Calculated properties

- W_5 cluster on α-cristobalite SiO2(101) with 4.9 single silanols per nm²: r²SCAN+rVV10 (remark: this method missed its lab check; reactions weren't searched for, so a lower one may exist) energy of a form that breaks surface bonds, relative to the lowest intact form -3.70 eV